Simulation summary

the aqueous conversion of [TeO(C2O4)(OH)4]²⁻ (octahedral, singlet, ligand bound by 1 carboxyl O) to [TeO2(C2O4)(OH)2]²⁻ (octahedral, singlet, ligand bound by 2 carboxyl O) (balanced by liquid water; ligand, in any protonation state: oxalate) was studied in r²SCAN-D4/SMD//B3LYP-D4 with no outer waters (remark: not checked against measurements), where its standard Gibbs energy change at 25 °C equals 4.4 kJ/mol.

Within PBE0-D3(BJ)/SMD//B3LYP-D4 with no outer waters, the aqueous conversion of [Zr(C2H5O2)(OH)(H2O)5]²⁺ (distorted capped octahedral, singlet, ligand bound by 1 alcohol O, protonated at alcohol O) to [Zr(C2H5O2)(OH)(H2O)4]²⁺ (octahedral, singlet, ligand bound by 1 alcohol O, protonated at alcohol O) (balanced by liquid water; ligand, in any protonation state: ethylene glycol) (remark: not checked against measurements) is found to have a standard Gibbs energy change at 25 °C of -6.9 kJ/mol.

the aqueous conversion of [Fe(C4H5NO4)(H2O)3]⁺ (distorted octahedral, sextet, ligand bound by 1 amine N and 2 carboxyl O) to [Fe(C4H6NO4)(OH)(H2O)2]⁺ (octahedral, sextet, ligand bound by 1 amine N and 2 carboxyl O, protonated at carboxyl O) (balanced by liquid water; ligand, in any protonation state: iminodiacetate) was studied in PBE0-D3(BJ)/SMD//B3LYP-D4 with no outer waters (remark: not checked against measurements), where its standard Gibbs energy change at 25 °C equals 22.3 kJ/mol.

the aqueous conversion of [Ta(C6H5O3)(OH)4] (distorted octahedral, singlet, ligand bound by 1 carbonyl O and 1 phenolic O) to [Ta(C6H5O3)(OH)4(H2O)] (octahedral, singlet, ligand bound by 1 phenolic O) (balanced by liquid water; ligand, in any protonation state: maltolate) was studied in ωB97M-V/SMD//B3LYP-D4 with no outer waters (remark: not checked against measurements), where its standard Gibbs energy change at 25 °C equals 26.5 kJ/mol.